Calculated properties

Crystal  Symmetry  System  Method  Average lithium binding energy [eV]  Average voltage for full Li extraction [V]  (V_filled − V_empty)/V_empty for Li insertion [%]  Decomposition energy after full lithium extraction (negative if stable) [meV atom⁻¹]  Largest strain induced by complete lithium deinsertion [%]
LiMnRuO4  P3121  element: Li  r2SCAN+U  3.80  3.80  2.3  178  1.0